First-principles data

PW6B95-D3(BJ)//ωB97X-D3(BJ) gives the gas-phase protolysis Ir(C2H4)2Cp + CH3OH → Ir(C2H4)2(CH3O) + CpH (remark: the same calculation in ωB97M-V missed its lab check on transition metals' reaction enthalpies) a 298 K reaction enthalpy of 193.2 kJ mol⁻¹.

RPBE//rev-vdW-DF2 predicts that the step in which adsorbed CHCHCHCHCHCO and adsorbed O react to give adsorbed CCHCHCHCHCO and adsorbed OH on Rh(111) has an energy barrier measured from the isolated adsorbed reactants of 1.41 eV.

r2SCAN+rVV10 gives an N atom (in C6H16HfN2; bonded to 2 C and Hf) of reacted Hf(NEtMe)4 (split into C6H16HfN2 (on O and Si) and 2 × C3H8N (on Si)) on dehydrated a-SiO2 (strained, exposed Si sites, 1.4 free OH nm⁻²) (θ = 0.69 nm⁻²) (remark: one small patch, and a learned potential made the glass; the surface is metastable, as it has a lower form; other products may be lower) a minimum N–C bond length of 1.44 Å, a maximum N–C bond length of 1.46 Å, a bond distance R(N–Hf) of 2.03 Å and a height relative to the topmost heavy atom of the surface before adsorption of 2.5 Å.

ωB97M-V//ωB97X-D3(BJ) predicts that the gas-phase dissociative electron attachment e⁻ + Ir(MeCp)(C2H4) → Ir(MeCp)⁻ + C2H4 (remark: not checked against measurements) has a 0 K thermochemical threshold energy of 1.89 eV.

transition-state theory on optB88-vdW//r2SCAN+rVV10 predicts that tetrakis(dimethylamido)hafnium adsorbed on a full inhibitor layer of bis(dimethylamino)dimethylsilane (bound by SiMe2(NMe2)2 → SiC4H12N* + C2H6N*; 1.1 per nm²) on pristine (100) surface of TiN (1.78 nm² of surface per supercell) (remark: not checked against measurements; with estimated vibrations) has a molecular desorption activation energy from the local Arrhenius slope at 250 °C of 0.88 eV, a log10 of the rate coefficient for molecular desorption in s⁻¹ at 150 °C of 8.6, a log10 of the rate coefficient for molecular desorption in s⁻¹ at 250 °C of 10.6 and a log10 of the rate coefficient for molecular desorption in s⁻¹ at 350 °C of 11.9.

ωB97M-V//ωB97X-D3(BJ) gives the gas-phase dissociation GaCl(NEtMe)⁻ → Ga(NEtMe) + Cl⁻ (remark: not checked against measurements) a dissociation energy D_0 of 1.24 eV.

rev-vdW-DF2 gives the splitting of adsorbed CH3NH2 into adsorbed CH2NH2 and one hydrogen adatom on the silicon-terminated (210) face of TiSi (axis lengths b < c < a) (remark: this method missed its lab check) a barrier height from the adsorbed reactant to the transition state of 1.22 eV and a transition-state level on the energy profile, with the gas-phase reactant as zero of -0.16 eV.

HSE06 + transition-state theory with r2SCAN prefactors gives H2 as a molecular interstitial in an amorphous InGaZnO4 model obtained by cooling at 270 K ps⁻¹ (averaged over void-adjacent sites) (remark: a learned potential made the glass; not checked against measurements) a log10 of the hop frequency (s⁻¹) of H2 over its lowest migration barrier at 100 °C, q = 0 of 2.9, a log10 of the hop frequency (s⁻¹) of H2 over its lowest migration barrier at 250 °C, q = 0 of 5.6 and a log10 of the hop frequency (s⁻¹) of H2 over its lowest migration barrier at 400 °C, q = 0 of 7.1.